Computed values

- atomic Mo adsorbed on Mo(110) precovered with 6.2 I per nm², 1.12 nm² cell: rev-vdW-DF2 shortest adsorbate-surface Mo-Mo bond length 2.38 Å